- WSSe/Mo₀.₇₅W₀.₂₅Te₂ vdW heterojunction: r2SCAN+rVV10 with HSE06 band edges (remark: this method failed a lab check: barrier for holes) hole barrier from the lower sheet into the upper 0.215 eV
- Al₀.₁₈₇₅Ga₀.₈₁₂₅N/Al₀.₃₁₂₅Ga₀.₆₈₇₅N interface, strained to GaN (0001): HSE06+SOC (remark: this method failed a lab check: barrier for holes) hole barrier from the first layer into the second 0.082 eV
- W(110)/BeAl₂O₄(101) interface: r2SCAN+rVV10 spacing 1.83 Å
- Fm-3m LaN(100) on R-3m KSmS2(10-14): r2SCAN+rVV10 with HSE06 band edges (remark: 4f levels left out) valence offset (film less substrate) 0.77 eV, conduction offset (film less substrate) -1.68 eV
- Ta₃AlC₂(0001) on top of MgTiO₃(01-12): r2SCAN+rVV10 (remark: this method failed a lab check: work of separation) work of separation 2.39 J/m²
- BaPd(010) on top of ZnSe₂(100): r2SCAN+rVV10 (remark: this method failed a lab check: work of separation) work of separation 3.00 J/m²
- Bi(0001)/ThO₂(111) interface: r2SCAN+rVV10 with HSE06 band edges electron barrier 3.00 eV
- LaSi/AlGaSb₂(001) Schottky contact: DFT-r2SCAN interface energy -0.15 J/m²
- Ge in place of Ga or In at the interface of TiN(001) on In0.5Ga0.5As(001), 1.44×10¹⁴ per cm²: DFT-HSE06 (remark: an idealized interface; the same calculation in r2SCAN failed its lab check on Si and Ge) energy relative to the main interface site (in place of In, in the interior of In0.5Ga0.5As) 0.46 eV, energy relative to the main interface site (in place of In, in the fourth atomic layer of In0.5Ga0.5As) 0.14 eV, energy relative to the main interface site (in place of Ga, in the second atomic layer of In0.5Ga0.5As) 0.00 eV
- BaTiO₃/PbTiO₃ interface, strained to BaTiO₃ (001): a dielectric-dependent hybrid+SOC hole barrier from the first layer into the second -0.905 eV, theoretical first layer's gap 3.187 eV, theoretical second layer's gap 2.360 eV
- a-Al₀.₅Ca₀.₅O₀.₉₁N₀.₂₃/Si₃Ge interface: r2SCAN with hybrid band edges (remark: a learned potential made the glass; this method failed its lab check) electron barrier 1.455 eV, hole barrier 1.947 eV
- PtCoO₂(01-12) on tetragonal BaTiO₃(110): r2SCAN+rVV10 with HSE06 band edges (remark: this method failed a lab check: a barrier's change between two metals on one substrate) electron barrier 0.20 eV, hole barrier 3.09 eV
- I4/m Nb5Se4(110) on Ia-3 In2O3(110): r2SCAN+rVV10 shortest distance across 2.10 Å, interface dipole -0.59 eV
- I4/mmm WSi2(110) on P63mc MgTe(10-10): r2SCAN+rVV10 (remark: this method failed a lab check: work of separation) work of separation 1.08 J/m²
- Cr₂AlC(0001) on top of KNdTe₂(10-14): r2SCAN+rVV10 (remark: this method failed a lab check: work of separation) work of separation 1.75 J/m²
- P63/mmc MoTe2(0001) on Fd-3m C(100): r2SCAN+rVV10 shortest distance across 2.33 Å